Calculated properties

Formula	Symmetry	Theory	Volume [Å³/atom]
KSc(CO3)2	R-3, no. 148	r2SCAN meta-GGA	12.8
Ga<sub>3</sub>Ru<sub>4</sub>Cr	I4/mmm	r2SCAN meta-GGA	13.4
Ga<sub>3</sub>InCa<sub>3</sub>	C2/m	r2SCAN meta-GGA	25.4
Pd<sub>2</sub>Ba<sub>5</sub>	C2/c	r2SCAN meta-GGA	43.0